First-principles data

Crystal	Symmetry	Functional	Incompressibility [GPa]	expt.
ErNiP	P6_3/mmc, #194	DFT (r2SCAN)	138	-
Ba3Bi4O12	Im-3m	DFT (r2SCAN)	122	-
SrAcIn4Bi4	P-3m1, #164	r²SCAN+rVV10	33	-
K2Mg2ZnO4	C2/c, #15	DFT (r2SCAN)	61	-
brookite titanium dioxide	Pbca, #61	r²SCAN+rVV10	221	TiO2 (tetragonal): bulk modulus 206 GPa (polycrystal, 293 K)
Ca3MgTe4	R-3m	DFT (r2SCAN)	42	-
AgGa3As2Te2	P-4m2, #115	r²SCAN+rVV10	60	-
Y4Ga2N	I4/mmm, #139	DFT (r2SCAN)	77	-
Zr6ON2	P-31m	DFT (r2SCAN)	170	-
Cu2SnTe3	Imm2, #44	DFT (r2SCAN)	51	-
Li2Ca3Zn2P4	C2/m, #12	r²SCAN+rVV10	54	-
YTa(AsO4)2(SeO4)	Cc, #9	DFT (r2SCAN)	44	-
Sr4(CN2)N2	Pnma	DFT (r2SCAN)	51	-
NaSr7Cu8O16	I4/mmm	r²SCAN+U	116	-
Sr2Zn3Ge	Pmm2, #25	r²SCAN+rVV10	47	-
GdMnAl4	Pmma, #51	DFT (r2SCAN)	87	-
SrCa7V8O16	C2	DFT (r2SCAN)	148	-
ZnZr8N4	I4/m, #87	DFT-PBEsol	147	-
AuAl31O48	R3, #146	DFT (r2SCAN)	252	-
ErCu2Ge2	I4/mmm, #139	DFT (r2SCAN)	114	-
Ti3Ni4Ga2	P-3m1, #164	DFT (r2SCAN)	169	-
Cd2SeS	P-4m2	DFT-PBEsol	56	-
InZr2S4	P2/m, #10	r²SCAN+rVV10	38	-
CdBeS2	I-42d	DFT (r2SCAN)	77	-
Ho3Te2Se2	C2/m, #12	r²SCAN+rVV10	54	-
Ba5Au2O8	I4/mmm, #139	r²SCAN+rVV10	94	-
silver aluminate	Pna2_1, #33	r²SCAN+rVV10	125	-
YPd5Ga2	I4/mmm, #139	DFT (r2SCAN)	146	-
Sr2Ir3O8	R-3m	DFT (r2SCAN)	128	-
Y4As3Se	I4/mmm, #139	r²SCAN+rVV10	86	-
Ca2Mg(CO3)3	P-3c1, #165	r²SCAN+rVV10	96	-
hexagonal tungsten carbide	-	DFT (r2SCAN)	404	bulk modulus 443 GPa (α-WC)